Computed values

- hydroxylated monoclinic HfO2 (001) surface with 7.6 bridging OH/nm², after uptake of 7.6 HCl/nm², in-plane supercell area: 1.05 nm2: r2SCAN+rVV10 mean Bader charge before the modification (surface Hf bonded to 1 Cl of the added atoms) 2.69 e, mean Bader charge after the modification (surface Hf bonded to 1 Cl of the added atoms) 2.72 e, mean length of the intact back bonds to O before the modification (surface Hf bonded to 1 Cl of the added atoms) 2.093 Å, mean length of the intact back bonds to O after the modification (surface Hf bonded to 1 Cl of the added atoms) 2.127 Å
- amorphous SiO2 network, reaction Si-O + HBr → Si-Br + H-O of one molecule with one Si-O bond, one bond chosen for product stability, 1.62 Å long, coordination 4 O at the attacked Si and 2 Si at the leaving O, angle at that O 143°: PBE0-D3(BJ) on r2SCAN+rVV10 geometries (remark: the same calculation in r2SCAN+rVV10 missed its lab check on reaction energies; a learned potential made the glass) reaction energy (from the free gas and the empty glass, negative if favourable) -0.43 eV